crystal & symmetry & case & method & remark & total-energy difference E − E(ordered C2) [meV atom⁻¹] \\
\hline
SnCdCu₂S₂Se₂ & P1 & P1 ordered phase, 67% dissimilar pairs & PET-MAD-S 1.6 (machine-learned potential) & - & 7.395 \\
CdAgCuSiSe₂Te₂ & Aem2 & - & B1WC & doubtful: it includes the strain energy of another functional's geometry & 5.698 \\
Be₂Si₂P₃As & Fmm2 & P1 ordered phase, 67% dissimilar pairs & optB86b-vdW & doubtful: it includes the strain energy of another functional's geometry & 6.782 \\
LuYSrF₈ & C2/c & - & HSE06 & - & -0.211 \\
B₅P₂AsSb₂ & P1 & P1 ordered phase, 44% dissimilar pairs & r2SCAN & - & 7.261 \\
Al₉Ag₂Cu₄ & P1̄ & - & SCAN+rVV10 & doubtful: it includes the strain energy of another functional's geometry & -0.245 \\
Mg2Cd2TeSe3 & Cm & - & PBEsol & - & 0.040 \\
ZnCd₃Te₂Se₂ & Fmm2 & P1 ordered phase, 67% dissimilar pairs & vdW-DF & doubtful: it includes the strain energy of another functional's geometry & 6.377 \\